Simulation summary

transition-state theory on rev-vdW-DF2//r2SCAN+rVV10 gives RuO4 adsorbed on a full inhibitor layer of ethanol (bound by EtOH → C2H5O* + ½ H2; 5.7 per nm²), less one molecule per cell, on clean Ru(0001) (1.57 nm² supercell, gas pressure 10 Pa) (remark: not checked against measurements; the adsorbed precursor is ionized, so this holds only at about one per cell; with estimated vibrations) a log10 of the equilibrium fractional coverage of the molecular (non-dissociated) precursor state at 250 °C, ignoring its reactions of -3.2.